Simulation summary

With r2SCAN, we obtain for SnF₄(101) surface (I4₁/amd) (top layer F, then F and 2 F) a filled surface states above valence top of 0.22 eV and a tensile surface stress averaged over directions of 0.2 N/m.
With r²SCAN+U, we obtain for a neutral O vacancy defect (VO) in La₄Ni₃O₈ (I4/mmm) (site 4d at 0 0.5 0.25, O-rich) a change of net moment of 0.0 μB.